Q: What does PBEsol ΔSCF on r2SCAN geometries give for a native O interstitial in C-type Y2O3 (charge 0, atom: Y with 7 O at 2.25 to 2.43 Å, 2.4 Å from the defect) (remark: such values missed their lab check, which had only other elements)?
A: The Y 3d BE shift referenced to the same crystallographic site in the pristine host is 0.16 eV and the Y 3d core-level shift with respect to the site-averaged pristine bulk value is 0.13 eV.